[r2SCAN] Mg2S8Sc3Ti (R-3m, No. 166): shear modulus = 28.5 GPa, Young's modulus = 76.1 GPa, Poisson ratio = 0.34, density = 2.73 g/cm³, hydrostatic bulk modulus = 77.2 GPa, universal anisotropy index = 0.79
[r2SCAN] B3S10Tl3 (P-1, No. 2): shear modulus = 10.4 GPa, Young's modulus = 26.8 GPa, Poisson ratio = 0.29, density = 4.45 g/cm³, hydrostatic bulk modulus = 19.1 GPa, universal anisotropy index = 3.1
[r2SCAN+rVV10] BrClP2Sr4 (P2/m, No. 10): shear modulus = 22.4 GPa, Young's modulus = 55.4 GPa, Poisson ratio = 0.24, density = 3.60 g/cm³, hydrostatic bulk modulus = 34.5 GPa, universal anisotropy index = 0.24
[r2SCAN] CaPPd3 (Aea2, No. 41): shear modulus = 31.9 GPa, Young's modulus = 87.3 GPa, Poisson ratio = 0.37, density = 7.27 g/cm³, hydrostatic bulk modulus = 109 GPa, universal anisotropy index = 1.2
[r2SCAN+rVV10] AlCuTe2 (I-42d, No. 122): shear modulus = 27.1 GPa, Young's modulus = 70.5 GPa, Poisson ratio = 0.30, density = 5.31 g/cm³, hydrostatic bulk modulus = 58.8 GPa, universal anisotropy index = 0.70 [experiment: density = 5.5 g/cm³ (chalcopyrite)]
[r2SCAN] Ga5Ru6Sc (Immm, No. 71): shear modulus = 98.1 GPa, Young's modulus = 254 GPa, Poisson ratio = 0.29, density = 9.92 g/cm³, hydrostatic bulk modulus = 206 GPa, universal anisotropy index = 0.12
[r2SCAN] AgCu2P2Y (P-3m1, No. 164): shear modulus = 43.6 GPa, Young's modulus = 114 GPa, Poisson ratio = 0.31, density = 6.50 g/cm³, hydrostatic bulk modulus = 94.5 GPa, universal anisotropy index = 2.1
[r2SCAN] AuCa4Zn3 (Pmm2, No. 25): shear modulus = 16.6 GPa, Young's modulus = 43.5 GPa, Poisson ratio = 0.31, density = 4.43 g/cm³, hydrostatic bulk modulus = 38.5 GPa, universal anisotropy index = 0.51